Q: What does PBEsol give for ZnAg5Sb2 (#5) (two solute atoms far from each other)?
A: The density of states within about 0.4 eV of the Fermi level is 0.296 states/eV per atom.

Q: What does PBE give for CaTa2O6 (100) (#136) (9.8 Å thick film)?
A: The mean distance to the nearest neighbour is 1.967 Å, the distance between the film's outermost nuclei is 9.742 Å and the shortest distance between two atoms is 1.814 Å.

As measured, Ga2O3 (β) has an electron affinity of 4 eV (bulk).
Q: What does rVV10 give for alpha-Ga2O3 (0001) (#167) (6.7 Å thick film)?
A: The electron affinity is 4.29 eV.

Q: What does r²SCAN give for Si4CGe3 (#160)?
A: The lattice constant a is 3.752 Å and the lattice constant c is 36.80 Å.

Task: estimate the PBE result for Heusler ScCu2In (110) (8.9 Å thick film) (remark: doubtful: it includes the strain energy of another functional's geometry).
Answer: surface energy 1.27 J/m²

Q: What does PBEsol give for the V_Au⁰ defect in Mg6AuAg (#123) (supercell of 32 atoms)?
A: The density of states within about 0.4 eV of the Fermi level is 0.335 states/eV per atom.

Q: What does r²SCAN give for a (110)-oriented surface of gray tin (Sn) (14.1 Å thick hydrogen-passivated film)?
A: The ionization potential is 4.61 eV.

Task: estimate the WC result for L12 Fe3Pd (111) (#221) (6.5 Å thick film).
Answer: computed band gap 0.00 eV

Q: What does r2SCAN+D3(BJ) give for tetragonal SnP?
A: The density of states within about 0.2 eV of the Fermi level is 0.233 states/eV per atom and the mean Fermi velocity is 14.32 10⁵ m/s.

Q: What does PBE give for O substituting for N (next to 6 Mo) in TaMoCN (P3m1) (12.5% O)?
A: The density of states within about 0.4 eV of the Fermi level is 0.366 states/eV per atom.

Task: estimate the PBE0@PBE result for the (10-10) surface of Ga5AlN6 (P31m) (4.8 Å film).
Answer: electron affinity 3.54 eV

Q: What does PBEsol give for a (0001) thin film of SiO2 (ca. 7 Å thick, outermost oxygen exchanged for sulfur)?
A: The mean distance to the nearest neighbour is 1.673 Å, the height between the outermost atoms is 7.903 Å and the distance from a replaced site to the nearest atom of the rest of the film is 1.935 Å.

Q: What does rev-vdW-DF2 give for the V_Te⁰ defect in ordered WSe1.5Te0.5 (#156) (24-atom supercell, elemental reference states)?
A: The defect formation energy is 2.03 eV.

Task: estimate the PBE result for AlInBPAs2 (#20).
Answer: volume 20.9 Å³ per atom

Task: estimate the PBEsol result for Si3C2 (#160).
Answer: lattice constant a 3.095 Å and lattice constant c 42.43 Å

Q: What does PBE give for a (100) film of MgSiO3 (about 12 Å thick (on the ordered crystal's own axes), with Se for the outermost O)?
A: The ionization potential is 3.94 eV.

Q: What does PBEsol give for the Se_Te⁰ defect (site 3 of 8) in a sheet of Bi5SbSeTe8 (30-atom supercell, elemental reference states)?
A: The defect formation energy is -0.33 eV.

Task: estimate the r²SCAN result for the Ti_V defect in rocksalt VC (#225) (6.25% Ti-doped).
Answer: density of states within about 0.4 eV of the Fermi level 0.522 states/eV per atom

Task: estimate the PBEsol result for HfZr2S6 (11-20) (#164) (4.7 Å thick film).
Answer: electron affinity 5.02 eV

Task: estimate the HSE06@PBE result for Ga2AlN3 (010) (#44) (18.9 Å thick film).
Answer: ionization potential 6.80 eV

Q: What does PBE give for In3Al2As2Sb3 (R3m) (remark: without LO-TO splitting)?
A: The top optical phonon is 319 cm⁻¹.

Q: What does r2SCAN+rVV10 give for the V_Sn⁰ defect (site 2 of 2) in a sheet of Sn3PbO4 (32-atom supercell, elemental reference states) (remark: doubtful: it includes the strain energy of another functional's geometry)?
A: The defect formation energy is 3.08 eV.

Task: estimate the PBE result for the (100) surface of CrNi3 (I4/mmm) (6.9 Å film) (remark: not the ground state).
Answer: density of states within about 0.2 eV of the Fermi level 1.260 states/eV per atom, spin polarisation near the Fermi level 21.07 % and largest spin moment on one atom 2.897 μB

Task: estimate the MACE-MPA-0 (machine-learned potential) result for Na4ClF3 (Pm-3m).
Answer: bulk modulus 35 GPa